Computed values

Within HSE, the (100) surface of IrSiTe (P21/c) (11.5 Å film) is found to have an electron affinity of 4.67 eV.
SnSe$_5$ (#12) was studied in HSE12s, where its theoretical band gap equals 0.78 eV.
ordered Mo$_{0.5}$W$_{0.5}$Cl$_3$Br (#44) was studied in rVV10, where its volume equals 24.5 Å³ per atom.
The Si$_\text{Ga}$ defect (site 2 of 2) in ordered Ga$_{0.375}$Al$_{0.625}$P (#38) (sublattice concentration 1/6) was studied in SOGGA (remark: doubtful: it includes the strain energy of another functional's geometry), where its substitution energy equals 1.02 eV.